rev-vdW-DF2 gives CH2N* → HCN* + H* on a RuSi(110) slab (CsCl type, Ru/Si-terminated) with a preadsorbed Si coverage of 14.4 nm⁻² (supercell area of 0.97 nm²) (remark: not checked against measurements; the surface itself rearranges) a reaction energy at infinite separation of the adsorbed species of 0.76 eV.
rev-vdW-DF2 gives the elementary step AlF2* + * → AlF* + F* on Rh(100) (remark: this method puts whole depositions too far uphill) a reaction energy at infinite separation of the adsorbed species of 0.49 eV.
rev-vdW-DF2 on r²SCAN+rVV10 geometries predicts that the reaction Zn-O + H2O → Zn-OH + H-O of one molecule with one Zn-O bond in amorphous ZnSnO3 (at one 1.98 Å bond picked for a low product, with the attacked Zn bonded to 5 O, and the leaving O to 2 Zn and 2 Sn at angles of 94°, 102° and 108° to the bond) (remark: the same calculation in r2SCAN+rVV10 missed its lab check on reaction energies; a learned potential made the glass; other bonds change too; the search is unsure in glasses with a metal; the attacked bond doesn't fully break) has a Δ_rE relative to the infinitely separated molecule and glass, negative if exoergic of -0.20 eV.
RPBE//rev-vdW-DF2 predicts that the reaction CH4* → CH3* + H* on Ir(211) precovered with 8.2 CH3 per nm² (supercell area of 1.09 nm²) (remark: not checked against measurements) has a reaction energy at infinite separation of the adsorbed species of 1.62 eV.
rev-vdW-DF2//r²SCAN+rVV10 gives the reaction BH2* + H* → BH* + H2(g) (elimination from an adsorbed fragment; the group's H leaves with the other site's H) at two bonded surface atoms (Ge-BH2 and Ge-H) on otherwise saturated H/Si(110) surface (cell area 1.25 nm²) (remark: not checked against measurements) an energy of reaction including desorption of the gaseous product of 1.34 eV.
rev-vdW-DF2 predicts that the reaction Ti(N(CH3)2)3(Cp)* + H* → Ti(N(CH3)2)2(Cp)* + HN(CH3)2* on Si-terminated TiSi(210) (axes b < c < a) (remark: this method puts whole depositions too far uphill) has a reaction energy at infinite separation of the adsorbed species of -1.78 eV.
rev-vdW-DF2 predicts that AlH(CH3)2Cl_ads → Al(CH3)2Cl_ads + H_ads on aluminum-terminated Ni2Al3(10-11) (remark: this method puts whole depositions too far uphill) has a reaction energy at infinite separation of the adsorbed species of -0.05 eV.
rev-vdW-DF2 on r²SCAN+rVV10 geometries gives the reaction Ti-O + H2S → Ti-SH + H-O of one molecule with one Ti-O bond in amorphous phase of TiO2 (attack on the Ti of one TiO5 unit, at a 2.08 Å bond selected for a low-lying TS and product, leaving O shared by 2 Ti at an angle of 143°) (remark: the same calculation in r2SCAN+rVV10 missed its lab check on reaction energies; a learned potential made the glass; other bonds change too; the search is unsure in glasses with a metal; the attacked bond doesn't fully break; includes a lasting rearrangement of the glass) a Δ_rE relative to the infinitely separated molecule and glass, negative if exoergic of 0.07 eV.